Computed values

Task: estimate the rev-vdW-DF2//r2SCAN+rVV10 result for the reaction CH3* + H* → CH4(g) (recombinative desorption) at two bonded surface atoms (Ga-CH3 and N-H) on otherwise clean GaN(10-10) with one Si placed in the nearest top site of like kind that is not bonded to the site (in-plane supercell area 1.32 nm²) (remark: r2SCAN+rVV10 missed its lab check on barriers).
Answer: activation barrier 2.33 eV and reverse barrier (from the adsorbed products) 1.02 eV

Q: What does PBE0-D3(BJ)/SMD//B3LYP-D4 give for hydrolytic cleavage of the hafnium–oxygen bond of the HfO2 model compound Hf(OH)3-OHf(OH)3 by H2O in an aqueous medium (neat H₂O, hydrolytic route, 6 added explicit H₂O) (remark: this method missed its lab check; the change with temperature is unreliable; the metal has fewer neighbors than in many solids, so may react far more easily than its film; the metal may hold too few waters; ωB97M-V's barriers on metals are below measured ones; forms with a further bridge, which can be much lower, were left out)?
A: The log10 of the Eyring rate per bond in s⁻¹ (80 °C, in pure water) is 5.2 and the log10 of the Eyring rate per bond in s⁻¹ (160 °C, in pure water) is 6.6.